Simulation summary

compound, system, functional, remark, surface stress along the 2.95 Å cell edge (tensile positive) [N/m], in-plane surface stress normal to the 2.95 Å lattice vector (positive = tensile) [N/m], magnitude of the surface shear stress along the 2.95 Å cell edge [N/m]
"free-standing TiO2 in the rutile structure (P42/mnm, (110) slab, thickness = 2 cation layers)", bare surfaces, r2SCAN+rVV10, not checked against measurements, 1.65, 1.72, 0.00